Task: estimate the r2SCAN on HSE06 geometries result for Fe on the Al site in AlN (charge 0, spin 5/2, about C3v symmetry, nucleus: Al with 4 N at 1.89 to 1.90 Å, 4.97 Å from the atom with the most spin).
Answer: quadrupole coupling constant CQ(²⁷Al) 1.85 MHz and ∫(ρ↑ − ρ↓) dV over the atom's Voronoi cell 0.001 electrons

Task: estimate the DD-PBE0 on HSE06 geometries result for Pb on the Al site in alpha-Al2O3 in R-3c, no. 167 (charge 0, spin 1/2, about C3 symmetry, nucleus: Al with 6 O at 1.82 to 1.99 Å, 2.95 Å from the atom with the most spin, mean of 3 alike).
Answer: quadrupole coupling constant CQ(²⁷Al) -3.07 MHz and ∫(ρ↑ − ρ↓) dV over the atom's Voronoi cell -0.002 electrons

Q: What does hybrid DFT (HSE06) give for a pair made of Al on the Hf site and W on the Hf site in monoclinic HfO2 (charge -1, spin 1, about C1 symmetry, nucleus: Al with 6 O at 1.85 to 2.12 Å, part of the defect, 3.35 Å from the atom with the most spin) (remark: the sign means little, as η is near 1)?
A: The quadrupole coupling constant CQ(²⁷Al) is 2.52 MHz and the asymmetry parameter η is 0.95.

Task: estimate the DD-PBE0 on HSE06 geometries result for a pair made of Al on the Si site and antisite N on the O sublattice in sinoite (Si2N2O) (charge 0, spin 1, about C1 symmetry, nucleus: Al with 4 N at 1.78 to 1.88 Å, part of the defect, 1.88 Å from the atom with the most spin).
Answer: quadrupole coupling constant CQ(²⁷Al) 11.9 MHz and ∫(ρ↑ − ρ↓) dV over the atom's Voronoi cell -0.005 electrons